hexagonal ruthenium metal (space group P6$_3$/mmc), pair of substitutional silicon (replacing ruthenium) and interstitial carbon atoms, 3.37 Å pair in a 96-site cell, 3 host atoms common to both first shells, C–Ru coordination number 6
functional: RPBE on rescaled r²SCAN geometries
remark: not checked against measurements; the interaction reaches far, so further shells and periodic images may matter
pair binding energy (positive when binding is favorable): 0.100 eV